DFT results

According to HISS+SOC, a sheet of Hf2S3Se (Pm) (4 layers) has a calculated smallest direct gap of 1.955 eV and a hole mass (harmonic mean over directions) of 0.247 m_e.
According to v2-sregTM, a TiPSe(100) slab (Immm) (d_slab = 10.0 Å) has a density of states within about 0.2 eV of the Fermi level of 0.343 states/eV per atom.
At the r²SCAN level, a neutral Ge vacancy (site 9 of 14) in SnGe14Si (R3m) (48-atom cell) (remark: doubtful) shows a net spin moment of the cell of 0.000 μB.
According to r2SCAN+rVV10, a neutral Zn-on-Fe antisite in Fe2ZnAl (P4/mmm) (32-atom cell) has a density of states within about 0.4 eV of the Fermi level of 0.512 states/eV per atom, a spin polarisation near the Fermi level of -34.27 % and a largest spin moment on one atom of 2.696 μB.
According to GGA-PBEsol, Fe5Si (P-3m1) has a lowest optical phonon at the zone centre (negative if imaginary) of 201.1 cm⁻¹.
According to r²SCAN, Mn5Si (P-62m) (remark: without LO-TO splitting) has a top optical phonon of 424 cm⁻¹.
At the r²SCAN level, a Sc2S3(010) slab (Fddd) (d_slab = 5.1 Å) shows a surface energy of 0.54 J/m².
At the GGA-PBEsol level, an Er_La center in tetragonal LaVO4 (I4_1/amd) (sublattice concentration 1/6) shows a substitution energy of 1.26 eV.
At the r2SCAN-L level, P substituting for O (2-fold site) in BaO8Cl2 (Fddd) (1 in 32) shows a net spin moment of the cell of 1 μB and a largest spin moment on one atom of 0.387 μB.
According to WC, La2AgF8 (C2/m) has a density of states within about 0.4 eV of the Fermi level of 0.247 states/eV per atom.
At the rev-vdW-DF2 level, an In_Ga center in Mn2Ir2Co2GaSi (P-4m2) (sublattice concentration 1/4) (remark: doubtful: it includes the strain energy of another functional's geometry) shows a substitution energy of 1.17 eV.
According to GGA-PBEsol, a V_Si⁰ center (site 2 of 2) in MoSi3C4 (Pmm2) (32-atom host supercell, chemical potentials taken from the elemental phases) has a defect formation energy of 5.60 eV.
According to OFR2, a Hf_Zr center (8-fold site) in Zr5CuSb3 (P6_3/mcm) (sublattice concentration 1/20) has a density of states within about 0.4 eV of the Fermi level of 0.590 states/eV per atom.
According to SCAN+rVV10, a Mg3Pd(11-20) slab (P6_3/mmc) (d_slab = 11.5 Å) has a work function of 3.98 eV.
According to GGA-PBEsol, a Cs2IrFCl5(100) slab (I4mm) (d_slab = 14.2 Å) has a work function of 5.85 eV.
According to WC, GeSiO4 (I4_1md) has an energy of formation of -2.17 eV per atom.
At the r²SCAN level, K2Cd2STe2 (C2/m) shows a lattice constant a of 14.70 Å, a lattice constant b of 4.559 Å, a lattice constant c of 8.249 Å, a density of 4.173 g/cm³, a mean distance to the nearest neighbour of 2.791 Å and a β of the conventional cell of 121.8 °.
At the HSE level, Au substituting for Ti in Ruddlesden–Popper Sr3Ti2O7 (I4/mmm) (1 in 8) (remark: doubtful: it includes the strain energy of another functional's geometry) shows a substitution energy of 12.19 eV.
At the optB88-vdW level, PtZn2Al (P6_3/mmc) shows a density of states within about 0.4 eV of the Fermi level of 0.224 states/eV per atom.
At the GGA-PBEsol level, a Mg4RhPd2Au(11-20) slab (R-3m) (d_slab = 4.5 Å) shows a calculated band gap of 0.00 eV.
According to HISS, a (001) surface slab of Au2Cu3Al2 (~13 Å thick, indexed on the ordered crystal's axes, outermost Al replaced by Ga) has a density of states within about 0.2 eV of the Fermi level of 0.299 states/eV per atom.
According to HSE, a Cu_Fe center in FeAlGe (P4_2/mmc) (sublattice concentration 1/8) has a density of states within about 0.4 eV of the Fermi level of 0.334 states/eV per atom.
At the GGA-PBEsol level, Al substituting for Ga (6-fold site) in BaIr2Ga3 (Cmcm) (1 in 12) shows a substitution energy of -0.43 eV.
According to r2SCAN+rVV10, a SrPb2Te3(11-20) slab (P-3m1) (d_slab = 9.2 Å) has a calculated smallest direct gap of 1.921 eV.
According to HSE, Sr4MgZnSb3As (Cm) has a calculated band gap of 1.25 eV.
According to TASK, an Au_Ag center (10-fold site) in SrAgO2 (C2/m) (sublattice concentration 1/6) has a calculated gap between filled and empty levels of 1.085 eV.
At the SG4 level, Ca3Ir4Sn4 (I-43m) shows a density of states within about 0.4 eV of the Fermi level of 0.472 states/eV per atom.
According to MEAM (force field), a Pt3Ni(100) slab (I4/mmm) (d_slab = 5.7 Å) has a surface energy of 2.17 J/m².
According to HSE, a V_Ag⁰ center (5-fold site) in Ag3MnP2O8 (P-1) (cell size N_atoms = 42) has a mean outward shift of the defect site's first shell of neighbours of 0.181 Å and a largest shift of a host atom of 0.377 Å.
According to TASK, a H_i⁰ center in CsC2O2 (C2/m) (cell size N_atoms = 40) has a net spin moment of the cell of 1 μB and a largest spin moment on one atom of 0.282 μB.
At the PBEsol+DMFT level, a Pb_Sn center in SnZnCrSe4 (Imma) (sublattice concentration 1/4) shows a largest lasting moment of a d shell in the paramagnet of 3.514 μB and a largest instantaneous moment of a d shell of 3.700 μB.
According to GGA-PBEsol, Ta6Zn7 (R-3m) has a density of states within about 0.4 eV of the Fermi level of 0.568 states/eV per atom.